optB88-vdW gives a (100)-oriented surface of ZnHg4Te5 in No. 44 (4.5 Å thick) a valence band maximum below the vacuum level of 5.2 eV.
HSEsol predicts that a (100)-oriented surface of TiHfO4 in No. 113 (9.5 Å thick) has a valence band maximum below the vacuum level of 8.7 eV.
HSE06 gives a (11-20)-oriented surface of ZnHg2S2Se in No. 156 (4.2 Å thick) a valence band maximum below the vacuum level of 6.3 eV.
HSE06 predicts that a (11-20)-oriented surface of AlGa2B2P5 in No. 160 (7.2 Å thick) has a valence band maximum below the vacuum level of 5.8 eV.
HSE06@PBE gives the (010) surface of Ga4PAs3 in Cm (8.0 Å film) a valence band maximum below the vacuum level of 5.4 eV.
RPBE+D3 predicts that a two-dimensional (2D) nanosheet of SnSSe in No. 12 (1L) has a valence band maximum below the vacuum level of 6.0 eV.
WC gives a (100)-oriented surface of ZnCd2S2Se in No. 44 (4.1 Å thick) a valence band maximum below the vacuum level of 6.0 eV.
PW91 gives a (100)-oriented surface of GaInPAs in No. 31 (8.3 Å thick) a valence band maximum below the vacuum level of 5.2 eV.
HSE06+D3(BJ) predicts that a (111)-oriented surface of cubic Mg2Ge (7.3 Å thick) has a valence band maximum below the vacuum level of 3.6 eV.
r2SCAN+rVV10 predicts that a two-dimensional (2D) nanosheet of bulk Janus 3R-MoSSe (2 monolayers) (remark: doubtful) has a valence band maximum below the vacuum level of 4.7 eV.
PBE predicts that a (100)-oriented surface of Cd5SSe4 in No. 44 (6.5 Å thick) has a valence band maximum below the vacuum level of 5.7 eV.
LDA gives a (100)-oriented surface of Na2KAsO4 in No. 121 (14.3 Å thick) a valence band maximum below the vacuum level of 6.2 eV.
PBE0@PBE predicts that a two-dimensional (2D) nanosheet of MoWS4 in No. 8 (1L) has a valence band maximum below the vacuum level of 6.4 eV.
LDA gives a two-dimensional (2D) nanosheet of Bi3SbS2TeSe3 in No. 8 (2 monolayers) (remark: doubtful) a valence band maximum below the vacuum level of 6.1 eV.
PBE gives a (100)-oriented surface of Ti2CaSrO6 in No. 121 (8.1 Å thick) a valence band maximum below the vacuum level of 6.3 eV.
r2SCAN predicts that a (010)-oriented surface of LiBO2 in No. 14 (4.4 Å thick) has a valence band maximum below the vacuum level of 7.8 eV.